Simulation summary

- CsNaTiO3 (Cmcm, No. 63), gallium-on-titanium substitution, substituted fraction x = 1/8: r2SCAN+D3(BJ) calculated width of the largest electronic gap close to EF 3.401 eV, calculated HOMO-LUMO gap 0.387 eV
- MgZn2S3 (P63mc, No. 186), chlorine-on-sulfur substitution (next to 3 Mg and 1 Zn), Cl doping level: 16.7%: DFT (PBEsol) (remark: doubtful: the cells may be in different spin or electronic states, so their differences needn't come from the stated change) calculated width of the largest electronic gap close to EF 0.748 eV
- LiAgCl2 (P-4m2, No. 115), tellurium-on-chlorine substitution, substituted fraction x = 1/16: r2SCAN0 (remark: doubtful) calculated width of the largest electronic gap close to EF 2.471 eV
- CaLaCuSe2Te (Cmcm, No. 63): DD-RSH-CAM calculated width of the largest electronic gap close to EF 1.853 eV, calculated HOMO-LUMO gap 1.853 eV